Simulation summary

Task: estimate the r2SCAN+rVV10 result for the reaction [C4H9S]* + HfCl4 → Cl* + [C4H9S]HfCl3 at a full inhibitor layer of butanethiol (bound by BuSH → C4H9S* + ½ H2; 5.7 per nm²) on bare Ru(0001) (1.57 nm² cell) (remark: not checked against measurements; from a constrained structure, not a true saddle; the top may be a constrained point on the way into the layer).
Answer: ΔETS (vs. separated reactants) 1.92 eV

Q: What does ωB97M-V//ωB97X-D3(BJ) give for the gas-phase dissociative electron attachment e⁻ + Sb(OMe)2 → Sb(OMe) + OCH3⁻ (remark: not checked against measurements)?
A: The minimum energy thermochemically required for the reaction at 0 K is 1.37 eV.

Task: estimate the HSE06 on r2SCAN+rVV10 geometries result for HfO₂ in the tetragonal P42/nmc phase with 3.12% tellurium substitution on the cation sublattice (cell and ions relaxed to zero stress, single Hf₃₁TeO₆₄ SQS cell) (remark: the same calculation in r2SCAN+rVV10 missed its lab check).
Answer: ΔE relative to the polar Pca2_1 phase 81.3 meV per formula unit

Task: estimate the DD-PBE0 result for O-site F in amorphous Ga-Zn mixed oxide ([Ga]:[Zn] = 2:1) (first coordination shell of the O site before defect formation: Zn 1.93 Å, Ga 1.93 Å, Ga 1.95 Å, Zn 2.08 Å) (remark: a learned potential made the glass; not checked against measurements; one site in one model; may include the glass's own relaxation).
Answer: (+/-) transition level below the conduction band 0.38 eV

Task: estimate the DFT (r2SCAN) result for monoclinic (P21/c) HfO2 with Ce on 12.5% of the cation sites, with the dopants filling adjacent cation planes in turn, normal to the polar phase's a axis (stress-free, Hf28Ce4O64 cell) (remark: not checked against measurements).
Answer: ΔE relative to the polar Pca2_1 phase -40.0 meV per formula unit

Task: estimate the r2SCAN + T-matrix and Boltzmann transport result for Ga substituting for B (GaB) in cubic BAs [F4̄3m, cubic] (charge q = 0, n_def = 1×10²⁰ cm⁻³) (remark: this method missed its lab check).
Answer: κL (300 K, boundary MFP 20 nm) 19.0 W/mK, κL (300 K, boundary MFP 100 nm) 52.2 W/mK and κL (300 K, boundary MFP 1000 nm) 107 W/mK

Task: estimate the harmonic transition-state theory on optB88-vdW//rev-vdW-DF2 result for the formation of cyclo[C(CH₂CH₃)(SiI₂)CHCHCHCH]* and I* from cyclo[C(CH₂CH₃)(SiI₃)CHCHCHCH]* on the Si termination of IrSi(011) (lattice constants b < a < c) (remark: the same calculation in rev-vdW-DF2 missed its lab check on barriers).
Answer: log10 of the forward rate coefficient in s⁻¹ at 200 °C 3.3, log10 of the forward rate coefficient in s⁻¹ at 300 °C 5.2, log10 of the forward rate coefficient in s⁻¹ at 400 °C 6.5, log10 of the reverse rate coefficient in s⁻¹ per surface site at 300 °C, for unit coverages of the reacting species -13.6 and log10 of the reactive sticking coefficient at 300 °C -0.1

Task: estimate the PBEsol + non-self-consistent spin-orbit coupling on rescaled r2SCAN geometries result for an unsupported Ø 1.52 nm nanowire with [100] axial orientation, made of Ta [Im3̄m, cubic] (33-atom repeat unit, axial transport at 300 K) (remark: not checked against measurements; a slightly lower magnetic state may exist).
Answer: ballistic conductance at E − EF = -0.2 eV 26.4 G₀, ballistic conductance at E − EF = -0.1 eV 24.3 G₀, ballistic conductance at E − EF = +0.1 eV 25.3 G₀ and ballistic conductance at E − EF = +0.2 eV 23.4 G₀

Q: What does scalar-relativistic r2SCAN give for the F–Sn pair (neutral atoms, isolated) (lowest-energy spin-unrestricted solution found)?
A: The ⟨S²⟩ at 0.2 Å is 0.76, the ⟨S²⟩ at 0.25 Å is 0.76, the ⟨S²⟩ at 0.3 Å is 0.76, the ⟨S²⟩ at 0.35 Å is 0.76, the ⟨S²⟩ at 0.4 Å is 3.76 and the ⟨S²⟩ at 0.45 Å is 3.76.

Q: What does hybrid DFT (HSE06) give for interstitial O in InGaZnO4 [P2/m] (Ga and Zn ordered in rows, charge +1, spin 1/2, about Cs symmetry, nucleus: Ga with 5 O at 1.87 to 2.04 Å, 2.04 Å from the atom with the most spin) (remark: the state is in doubt; the isotropic part lacks core polarization)?
A: The gallium-69 contact hyperfine constant is -12.4 MHz and the anisotropic part (A∥ − a_iso)/2 of the ⁶⁹Ga hyperfine interaction is -0.23 MHz.

Q: What does harmonic transition-state theory on optB88-vdW//rev-vdW-DF2 give for the reaction AlH(CH3)2Cl* + RuCl(CO)3* → Ru(CH3)Cl(CO)3* + AlH(CH3)Cl* on Al-terminated RuAl(100) (remark: the same calculation in rev-vdW-DF2 missed its lab check on barriers)?
A: The log10 of the forward rate coefficient in s⁻¹ per surface site at 200 °C, for unit coverages of the reactants is -6.2, the log10 of the forward rate coefficient in s⁻¹ per surface site at 300 °C, for unit coverages of the reactants is -3.1, the log10 of the forward rate coefficient in s⁻¹ per surface site at 400 °C, for unit coverages of the reactants is -0.9 and the log10 of the reverse rate coefficient in s⁻¹ per surface site at 300 °C, for unit coverages of the reacting species is 3.2.

Task: estimate the scalar-relativistic CCSD(T) result for an isolated pair of neutral Cu and Pb atoms (lowest electronic state found, head-on collision, by centre-of-mass energy) (remark: not checked against measurements; lacks spin-orbit coupling, which matters here).
Answer: minimum internuclear distance at a collision energy of 1 eV 1.918 Å, minimum internuclear distance at a collision energy of 3 eV 1.817 Å, minimum internuclear distance at a collision energy of 10 eV 1.631 Å, minimum internuclear distance at a collision energy of 30 eV 1.407 Å, minimum internuclear distance at a collision energy of 100 eV 1.149 Å and minimum internuclear distance at a collision energy of 300 eV 0.911 Å

Task: estimate the DD-r2SCAN + one-dimensional multiphonon theory with HSE06 coupling result for Pt on Si's site in diamond cubic Si [Fd-3m] (net spin 0 μB at charge +2 and 1 μB at charge +1) (remark: such values missed their lab check badly, and real capture can be far faster).
Answer: σp (direct multiphonon, 300 K, q = +1) 2.8e-16 cm²

Q: What does r2SCAN+rVV10 give for polar o-Hf₀.₅Zr₀.₅O₂ with 18.8% of the cations replaced by Sb and 4.69% of the O sites left vacant as compensation (zero stress, single Hf₁₃Zr₁₃Sb₆O₆₁ SQS, lowest-energy unconstrained switching path found, 32 f.u. reversed) (remark: not checked against measurements)?
A: The ferroelectric switching energy barrier is 74.3 meV per formula unit.

Task: estimate the ωB97M-V//r2SCAN+rVV10 result for benzene adsorbed on amorphous SiO2 with 2.1 OSiMe3 and 2.1 OH per nm² (coverage 0.69 × 10¹⁴ cm⁻², molecular state) (remark: not checked against measurements; one small patch, and a learned potential made the glass; the surface is metastable, as it has a lower form).
Answer: E_slab+ads − E_slab − E_ads,free -0.49 eV

Q: What does DFT (r2SCAN) give for an O atom (bonded to 3 In and 1 Zn; 3.71 Å from the defect) at an O vacancy (charge 0; the missing O was bonded to 4 In; nearest metals In at 1.7 Å, In at 2.2 Å, In at 2.3 Å, In at 2.6 Å and Zn at 3.1 Å) in amorphous ternary oxide containing indium and zinc in a mole ratio of 1 to 1 (remark: not checked against measurements; a learned potential made the glass; includes a lasting rearrangement of the glass; with the core hole its sign may differ)?
A: The O 1s BE shift (initial state only) vs. mean O BE of the defect-free film is 0.34 eV and the O 1s binding energy shift in the initial-state approximation, relative to the same atom without the defect is -0.16 eV.